First-principles data

| Formula | Space group | Method | Remark | Result |
|---|---|---|---|---|
| cubic Pr3Au3Sb4 | I-43d, No. 220 | r2SCAN+rVV10 | 4f levels left out | calculated least direct gap 0.84 eV; calculated band gap with spin-orbit coupling 0.55 eV; calculated least direct gap with spin-orbit coupling 0.72 eV |
| monoclinic BaYCo4O7 | Cc, No. 9 | HSE | - | calculated least direct gap 1.88 eV |